| Compound | Case | Functional | Remark | Hafnium-177 hyperfine interaction tensor eigenvalue closest to zero [MHz] | Principal component of A(¹⁷⁷Hf) with the second-largest magnitude [MHz] | Hafnium-177 hyperfine interaction tensor eigenvalue farthest from zero [MHz] |
|---|---|---|---|---|---|---|
| monoclinic HfO₂ | N-Si pair (Nᵢ–Si_Hf), charge 0, spin 1/2, about C1 symmetry, nucleus: Hf with 6 O at 2.03 to 2.21 Å and 1 N at 2.32 Å, 2.32 Å from the atom with the most spin | hybrid DFT (HSE06) | this charge is never the stable one; the isotropic part lacks core polarization | -11.2 | -13.1 | -15.3 |